reconstructed hydroxylated hexagonal La<sub>2</sub>O<sub>3</sub>(0001) with OH groups after adsorption of 1.7 HF/nm², 1.20 nm² cell by r2SCAN+rVV10 (remark: a rebuilt layer, which a real surface needn't reach; from a provisional projection) -> mean F–La pair ICOHP for added F located more than 0.6 Å below the topmost of its 4 bonded La -2.10 eV, average ICOBI-derived bond order between added F and its bonded La neighbors (4 in all, at least one more than 0.6 Å above it) 0.23
4H-SiC [P6<sub>3</sub>mc, hexagonal], hydrogen at an interstitial site neighboring a boron dopant on a carbon site, 4H polytype, charge 0, on the C site with 4 Si at 1.89 Å, atom: B with 1 H at 1.18 Å and 4 Si at 1.94 to 2.03 Å, part of the defect by r2SCAN ΔSCF (remark: such values missed their lab check, which had only other elements) -> B 1s BE shift referenced to the boron-on-silicon defect with charge -1 -2.03 eV, B 1s initial-state CLS vs. B_Si (q = -1) -1.91 eV, final-state component of the B 1s CLS (vs. B_Si with q = -1) -0.12 eV
an interstitial N2 molecule in amorphous In-Zn oxide (In:Zn = 1:3), mean over sites beside voids, Fermi level at the conduction band minimum, against N2 gas by HISS (remark: a learned potential made the glass; not checked against measurements; without dispersion) -> E^f (q = 0) 1.80 eV
GeAsSe [Pnna], B on Se's site by DFT-HSE06 -> closest boron–germanium distance, charge state +1 1.99 Å, magnitude of the B displacement from its lattice site for defect charge +1 1.49 Å, closest boron–germanium distance, charge state 0 2.03 Å, magnitude of the B displacement from its lattice site for defect charge 0 1.50 Å, closest boron–germanium distance, charge state -1 2.03 Å, magnitude of the B displacement from its lattice site for defect charge -1 1.54 Å
Pd<sub>5</sub>Sr [P6/mmm, hexagonal] by DFT-HSE06 (remark: not checked against measurements; this method has a lower state, which isn't used) -> (ρ₀λ)_a, constant mean free path 14.4 ×10⁻¹⁶ Ω m², ρλ along the c axis at constant λ 7.91 ×10⁻¹⁶ Ω m², direction-averaged ρ₀λ product (constant mean free path approximation) 11.3 ×10⁻¹⁶ Ω m²
HfO<sub>2</sub> in the polar orthorhombic Pca2_1 phase, (001) film at +2% biaxial strain by DFT-r2SCAN (remark: not checked against measurements) -> a 5.352 Å, b lattice parameter 5.130 Å, lattice constant c 5.005 Å
intermediate in the aqueous cleavage of the B-N bond of B(OH)2-NHBH2 (a cluster model of boron nitride) by OH⁻, 3 further explicit waters, etchant at 1 mol/L, associative path; at this point: adduct by B3LYP-D4/C-PCM -> interatomic distance r(B-N) for the bond to the departing group 1.545 Å
conversion of H<sub>3</sub>PO<sub>4</sub> and InCl<sub>2</sub>(AsH<sub>2</sub>)(H<sub>2</sub>O) to P(O)(OH)<sub>2</sub>(OInCl<sub>2</sub>(H<sub>2</sub>O)) and AsH<sub>3</sub> in aqueous medium, undissociated molecules at 1 mol/L in pure water, no explicit solvent by ωB97M-V/SMD//B3LYP-D4 (remark: checked against only a few measurements) -> Gibbs free energy of reaction at 25 °C 10.5 kJ mol⁻¹, electronic reaction energy ΔE 6.5 kJ mol⁻¹
AlSb, boron dopant on an aluminum site by r2SCAN+rVV10 -> Bader charge on B for defect charge state q = 0 -0.28 e
pseudomorphic W on monolayer WS2, 2 monolayers by r2SCAN+rVV10 -> surface work function 4.08 eV, shortest distance between the first layer and substrate S atoms 2.54 Å, net Bader charge per atom of the first layer 0.22 e, absolute Hirshfeld spin moment per atom of the top layer 0.00 μB, top-layer d-band center, ε<sub>d</sub> − E<sub>F</sub> 0.26 eV
Zn substituting for one Ru atom 3.9 Å beneath the stepped Ru(10-15) surface by r2SCAN+rVV10 on rescaled rev-vdW-DF2 geometries (remark: the same calculation in rev-vdW-DF2 missed its lab check on pure metals) -> Zn-for-Ru substitution energy vs. solid zinc and ruthenium 0.34 eV
few-layer MoS<sub>2</sub> (N = 5, stacking order AbA BcB AbA BcB AbA), sites lettered from the bottom, anions in capitals by r2SCAN+rVV10 (remark: not checked against measurements) -> conduction band minimum at K relative to the top vacuum level -4.388 eV, share of the CBM partial charge density in layer 1 from the bottom 0.00 %, share of the CBM partial charge density in layer 2 from the bottom 0.00 %, share of the CBM partial charge density in layer 3 from the bottom 100 %, share of the CBM partial charge density in layer 4 from the bottom 0.00 %, share of the CBM partial charge density in layer 5 from the bottom 0.00 %
baddeleyite (ZrO<sub>2</sub>), native zirconium interstitial, charge +3, spin 1/2, about C1 symmetry, nucleus: Zr with 7 O at 2.01 to 2.36 Å and 1 Zr at 2.57 Å, 2.57 Å from the atom with the most spin by DFT-HSE06 (remark: hardly checked against measurements for such a metal; much of the isotropic part may be the PAW potential's error; the isotropic part is numerically unsure by about 3 MHz; the orbital term is left out, and may be large; the isotropic part lacks core polarization) -> ⁹¹Zr Fermi contact term A<sub>iso</sub> 23.3 MHz
P-substituted 2H-WSe<sub>2</sub> (P63/mmc, 6.25% of the Se sublattice, 2.0×10²¹ dopants/cm³), bulk layered crystal, periodic array of neutral dopants, at the undoped r2SCAN+rVV10 lattice, no spin-orbit coupling by LAK on r2SCAN+rVV10 geometries (remark: not checked against measurements) -> distance of the Fermi level below the top of the valence band when as many holes are added to the undoped host's rigid bands 0.466 eV, rigid-band density of states at the Fermi level of the undoped host at the same hole concentration 1.1e+22 per eV per cm³
gas-phase reaction BiH2Cl → BiH2 + Cl by CCSD(T)//PBE0-D3(BJ) (remark: not checked against measurements) -> reaction enthalpy for bond cleavage at 298 K 288.4 kJ mol⁻¹
wurtzite AlN with Sb on 4.17% of the cation sites, stress-free, one quasi-random Al46Sb2N48 cell, single domain by DFT-HSE06 (remark: not checked against measurements) -> elastic stiffness coefficient c11 (Voigt notation) 384 GPa, elastic stiffness coefficient c12 (Voigt notation) 138 GPa, elastic stiffness coefficient c13 (Voigt notation) 104 GPa, elastic stiffness coefficient c33 (Voigt notation) 363 GPa, elastic stiffness coefficient c44 (Voigt notation) 104 GPa